Within PBE0-D3(BJ), the gas-phase reaction W(NEtMe)6 → W(NHMe)(NEtMe)5 + C2H4 (remark: not checked against measurements) is found to have an enthalpy change of the reaction at 298 K of 75.8 kJ/mol and a ΔS(298 K, 1 bar) for the reaction of 185 J/(mol K).

NF3 on α-cristobalite SiO2(101) with 2.4 trimethylsiloxy and 2.4 OH groups per nm² (coverage 0.61 per nm², reacted: split into CH3NF2 (with CH3 from the surface, unbound) and F (on Si), 1 F-N bond opened) was studied in rev-vdW-DF2//r²SCAN+rVV10 (remark: not checked against measurements; one of several forms of this termination; other products may be lower), where its reactive adsorption energy relative to the gas-phase molecule (negative = exothermic) equals -3.53 eV.